Simulation summary

SrSi<sub>2</sub>O<sub>5</sub> (Cmce) / r²SCAN / modulus of rigidity (G): 82.6 GPa / modulus of elasticity: 207 GPa
InTe2 (Cmcm), (021) surface / r2SCAN+rVV10 / surface energy σ: 0.30 J/m²
Rh<sub>4</sub>GeAs<sub>3</sub> (Pm) / r²SCAN / surface energy of the most stable facet and termination: 1.29 J/m² / work function ϕ of the energetically favoured termination of the easiest-to-form crystal face: 5.04 eV
AgGeAsS (R3m) / r²SCAN / modulus of rigidity (G): 24 GPa / modulus of elasticity: 63 GPa
B82-Zr<sub>2</sub>Al (P6<sub>3</sub>/mmc) / r2SCAN with the RPA's correction / average vacancy-set energy with RPA correction: 2.23 eV
Ba<sub>3</sub>O<sub>2</sub>(SO<sub>4</sub>) (Cmc2<sub>1</sub>) / r²SCAN / magnetization M: 0.00 μB/atom
NiPtO<sub>2</sub> (R-3m) / r2SCAN+U / crystallographic density D<sub>x</sub>: 10.96 g/cm3 / ΔE vs. competing phases: 2 meV atom⁻¹ / D(E<sub>F</sub>): 0.35 per eV per atom
Hg2NiTeO6 (R-3), double counting: following, kelvin: 600 / r2SCAN+DMFT at 600 K / magnetic-ion share of the DMFT DOS at the gap edge where that share is smaller (0 if gapless or if a wide band sets the gap): 0.00 %
GdCdIn<sub>2</sub> (Cmcm) / r²SCAN / cell volume per atom: 24.4 Å³/atom
In<sub>2</sub>SnS (I-42d), Ga<sub>i</sub> / a hydrogen-like model (on r2SCAN+rVV10's band mass) (remark: a hydrogen-like estimate) / defect donor level below the conduction band edge: 0.00 eV / energy separation between the deepest defect level and the nearest band edge: 0.00 eV
Mn<sub>2</sub>FeZnN (P4/mmm), (100) facet / RPBE (remark: on the MnZn side of (100), next to Mn and Zn) / RPBE dissociative adsorption energy of N<sub>2</sub> (adjacent fragments): 1.54 eV
Lu<sub>3</sub>S<sub>4</sub> (I4/mmm) / r²SCAN / E<sub>f</sub>: -2.25 eV/atom
Na2Se2O7 (P-1) / HSE / theoretical band gap: 5.13 eV
Mg7Tl5 (Cmmm) / r2SCAN+rVV10 / cell volume per atom: 23.2 Å³/atom
Fe<sub>3</sub>Co<sub>4</sub>Ga (P4/mmm) / r²SCAN / lowest antisite pair formation energy: -0.07 eV
Ba<sub>2</sub>PrTaO<sub>6</sub> (R-3) / the study of doping limits (r2SCAN, against HSE06's band edges) / Fermi-level limit for hole doping, measured upward from the top of the valence band: 1.22 eV / n-type dopability limit below the conduction-band minimum (CBM): 0.16 eV